First-principles data

Within hybrid DFT (HSE06), N on O's site in monoclinic HfO2 (P21/c) (on the O site with 3 Hf neighbours at a mean 2.08 Å, net spin 1 μB at charge +2 and 0 μB at charge +1, in a metastable form at charge +1) (remark: it has rearranged away from the named sites; one charge is never the lowest (negative U); such energies were too low in their lab check) is found to have an E$_{em}$ for electron capture at q = +2 (vertical, if radiative) of 2.32 eV and an E$_{opt}$ (vertical), electron photoionization to the conduction band from charge +1 of 5.37 eV. Within DFT (r2SCAN), a N–Sb defect pair ($\mathrm{N_{i}}$–$\mathrm{Sb_{Si}}$) in diamond cubic Si (total magnetic moment 1 μB for q = +1 and 0 μB for q = 0) (remark: such energies were too low in their lab check) is found to have an E$_{em}$ for electron capture at q = +1 (vertical, if radiative) of 0.18 eV and a vertical absorption energy for exciting a valence band electron to the defect at charge +1 of 0.59 eV.